DFT results

HfZrO4 [Pc], La on Zr's site next to N on O's site, polar orthorhombic phase, Hf and Zr in alternate (001) planes, charge +1, spin 1/2, on the O site with 2 Hf and 2 Zr at a mean 2.19 Å, about C1 symmetry, nucleus: O with 2 Zr at 2.01 to 2.24 Å and 1 Hf at 2.10 Å, 2.63 Å from the atom with the most spin
functional: PBEsol on HSE06 geometries
¹⁷O A_iso: -4.94 MHz
¹⁷O anisotropic hfi parameter (A∥ − a)/2: -5.42 MHz
¹⁷O quadrupole coupling constant: 1.34 MHz
local spin population from Voronoi analysis: 0.035 electrons

a single Al adatom on Al(111) with Co in a quarter of its top layer
functional: transition-state theory on RPBE with PBEsol's prefactor
remark: not checked against measurements; the adatom is partly embedded, or the surface buckles under it; probably depends on the cell's size; the clean slab's structure differs between functionals; the added element's arrangement is assumed; the prefactor is assumed, and may be tenfold off
site-to-site jump frequency per path along the easiest direction at 25 °C: 4.4e-10 s⁻¹
site-to-site jump frequency per path along the easiest direction at 100 °C: 1.3e-05 s⁻¹
site-to-site jump frequency per path along the easiest direction at 250 °C: 1.5 s⁻¹
site-to-site jump frequency per path along the easiest direction at 400 °C: 1000 s⁻¹

otherwise clean (10-10)-oriented GaN surface, reaction N2H4(g) + C2H5* → N2H3* + C2H6(g) (exchange with a surface group; the molecule's H atom bonds to the surface group's C atom, and the rest of the molecule stays on the surface) at a surface Ga atom, neighbouring N atom carrying H, lateral cell area 1.32 nm²
functional: transition-state theory on rev-vdW-DF2//r²SCAN+rVV10
remark: not checked against measurements
log₁₀ of the rate of crossing the barrier from the gas, per free site, in s⁻¹, at p = 1 Torr and T = 700 °C: 1.6
log₁₀ of the rate of crossing the barrier from the gas, per free site, in s⁻¹, at p = 1 Torr and T = 900 °C: 1.6
log₁₀ of the rate of crossing the barrier from the gas, per free site, in s⁻¹, at p = 1 Torr and T = 1100 °C: 1.7
log10 of the rate constant in s⁻¹ from the adsorbed state at 700 °C: 3.9
log10 of the rate constant in s⁻¹ from the adsorbed state at 900 °C: 5.6
log10 of the rate constant in s⁻¹ from the adsorbed state at 1100 °C: 6.8

cubic ScAl3 [#221], dissolved Ca, rich limits from the elemental reference phases or the onset of spontaneous vacancy formation, neglecting secondary compound phases
functional: PBEsol on r²SCAN geometries
remark: the same calculation in r2SCAN missed its lab check
equilibrium activation energy Q for diffusion via Al vacancies in the Al-rich limit, measured from its lowest-energy site: 5.04 eV
Sc-rich equilibrium activation enthalpy of diffusion via V_Al, with its most stable site as the zero of energy: 1.89 eV

amorphous HfO2 film on a monolayer of MoS2, Cl on S's site with added H (charge +1; spin moment 1 μB; 0.6 Å into the monolayer MoS2 from the interface; nearest its centre are Cl at 1.4 Å, H at 1.4 Å and O at 1.9 Å) in a stack
functional: PBEsol on HSE06+D3(BJ) geometries
remark: atoms' shifts narrowly missed their lab check; one small model of the interface
defect-induced S 2p BE shift in the initial-state approximation (one atom, 3.2 Å from the defect center): 0.15 eV
defect-induced S 2p BE shift in the initial-state approximation (one atom, 3.9 Å from the defect center): 0.11 eV
defect-induced Hf 4f BE shift in the initial-state approximation (one atom, 4.0 Å from the defect center): 0.44 eV
defect-induced O 1s BE shift in the initial-state approximation (one atom, 4.1 Å from the defect center): 0.19 eV
defect-induced Mo 3d BE shift in the initial-state approximation (one atom, 4.1 Å from the defect center): -0.23 eV
defect-induced S 2p BE shift in the initial-state approximation (one atom, 4.2 Å from the defect center): 0.10 eV

SiH3Cl adsorbed on Co/Si-terminated CoSi(100) precovered with 2.6 acac per nm², 1.56 nm² cell, acac: acetylacetonate
functional: optB88-vdW//rev-vdW-DF2
remark: the same calculation in rev-vdW-DF2 missed its lab check on clean surfaces; it may split as it lands; the clean surface's cell may differ in width
change in adsorption energy relative to the clean surface (positive = weaker binding): 0.93 eV

Mo(110) covered by a half-monolayer O adlayer in threefold hollows, (2×1) periodicity, one impact of a neutral 35 eV Ar atom, normal-incidence trajectory aimed 0.1 Å off the highest atom (O), 0.10 Å from O at height 1.1 Å above the top and 1.65 Å from top-level Mo, slab at 0 K, at the moment the force on the projectile is greatest
functional: r²SCAN
remark: not checked against measurements; one trajectory, not a mean
E_pot relative to the resting slab plus the isolated projectile: 16.58 eV

K_i close to the Si(001)–Si4O5N2 boundary, 0.3 Å into the Si from interface 2, bonded to 1 H + 2 N + 6 O at charge +1, bonded to 1 H + 2 N + 2 O + 2 Si at charge -1, Fermi level at the VBM of Si, against bcc K
functional: HSE
remark: one site in one model; its depth differs with its charge; a hybrid's energy for a metal is a doubtful reference; not checked against measurements
ΔE_f, charge state +1: 0.05 eV

(Ca, Ge)-codoped w-GaN with Ca on 12.5% and Ge on 12.5% of cation sites, zero stress, single Ga36Ca6Ge6N48 SQS, monodomain state
functional: LDA
remark: not checked against measurements
elastic modulus C11: 295 GPa
elastic modulus C12: 130 GPa
elastic modulus C13: 104 GPa
elastic modulus C33: 311 GPa
elastic modulus C44: 77 GPa

reaction Al(C2H5)2(EtCp)* → Al(C2H5)(EtCp)* + C2H5* on Al-terminated NiAl(100)
functional: harmonic transition-state theory on optB88-vdW//rev-vdW-DF2
remark: the same calculation in rev-vdW-DF2 missed its lab check on barriers
log10 of the reactive sticking coefficient at 300 °C: 0.0

tetragonal Sn [#141], white-tin-type structure, (110)[001] shear, other stresses relaxed
functional: r²SCAN
remark: not checked against measurements; in r2SCAN an instability sets in before the peak
engineering shear strain γ_m corresponding to the stress maximum: 12.2 %

alpha-quartz SiO2 [P3221], Ga on Si's site next to interstitial Li, charge 0, atom: O with 1 Si at 1.60 Å, 1 Ga at 1.86 Å and 1 Li at 1.91 Å, 1.9 Å from the defect
functional: PBEsol ΔSCF on r²SCAN geometries
remark: such values missed their lab check
E_B(O 1s) − E_B(O 1s, perfect crystal): -0.80 eV

amorphous GeSe2, reaction Ge-Se + H2O → Ge-OH + H-Se of one molecule with one Ge-Se bond, at one 2.4 Å bond picked for a low product, with the attacked Ge bonded to 4 Se, and the leaving Se to 1 Se and 1 Ge at an angle of 108° to the bond
functional: r²SCAN on r²SCAN+rVV10 geometries
remark: not checked against measurements; a learned potential made the glass
energy of the molecular precursor state relative to the gas-phase molecule plus the empty glass: -0.02 eV

zinc-blende GaSb, Cl interstitial (Cl_i), in the most stable geometry along its diffusion pathway
functional: HSE
remark: a rival form or path lies close; not checked against measurements
Ω_rel for q = -1 with E_F at the valence-band maximum: 23.2 Å³
relaxation volume for q = -1, E_F at the CBM: -1.3 Å³

reaction CoCp(CO)2* → Co(cyclo[CCHCHCHCH])(CO)2* + H* on Si-terminated CoSi2(111) precovered with 6.1 Co per nm², surface cell area 1.49 nm²
functional: harmonic transition-state theory on rev-vdW-DF2
remark: this method missed its lab check on clean surfaces' barriers; may be too fast, as any rise to the separated fragments isn't counted
log10 of the reactive sticking coefficient at 300 °C: 0.0

gas-phase reaction Ta(OH)2Cl3 + H2O → Ta(OH)3Cl2 + HCl
functional: transition-state theory with Eckart tunneling on ωB97M-V//ωB97X-D3(BJ)
remark: this method missed its lab check on rates
base-10 logarithm of the limiting high-pressure rate constant k_∞ in cm³ molecule⁻¹ s⁻¹ at 100 °C: -14.2
base-10 logarithm of the limiting high-pressure rate constant k_∞ in cm³ molecule⁻¹ s⁻¹ at 200 °C: -14.0
base-10 logarithm of the limiting high-pressure rate constant k_∞ in cm³ molecule⁻¹ s⁻¹ at 300 °C: -13.9
base-10 logarithm of the limiting high-pressure rate constant k_∞ in cm³ molecule⁻¹ s⁻¹ at 400 °C: -13.8